densified a-SiO2, reaction Si-O + H2 → Si-H + H-O of one molecule with one Si-O bond, at one 1.63 Å bond picked as typical, with the attacked Si bonded to 4 O, and the leaving O to 2 Si at an angle of 131° to the bond by r2SCAN+rVV10 (remark: this method missed its lab check on reaction energies; the glass is a bond-switching model) -> ΔG_rxn (25 °C, each gas at 1 bar) 2.32 eV, ΔG_rxn (400 °C, each gas at 1 bar) 2.79 eV, ΔG_rxn (900 °C, each gas at 1 bar) 3.42 eV
orthorhombic HfO2 (hafnium oxide) [Pca21], polar orthorhombic structure, axes b < c < a, in shear on (001) along [010], other stresses relaxed by DFT-r2SCAN (remark: this method missed its lab check; the crystal gives way abruptly) -> ideal shear strength (ISS) taken as the first peak in true stress 9.55 GPa